Calculated properties

Task: estimate the DFT-r2SCAN result for a Ga atom (bonded to 5 O; 3.85 Å from the defect) at an O vacancy (charge 0; the missing O was bonded to 3 Ga; nearest metals Ga at 1.5 Å, Ga at 1.6 Å, Ga at 2.2 Å, Ga at 3.4 Å and Ga at 3.5 Å) in Ga$_{2}$O$_{3}$ in the amorphous state (remark: not checked against measurements; a learned potential made the glass; with the core hole its sign may differ).
Answer: initial-state contribution to the Ga 1s binding energy shift from the average over Ga atoms in the defect-free film 0.79 eV and defect-induced initial-state shift in the Ga 1s binding energy of the same atom -0.13 eV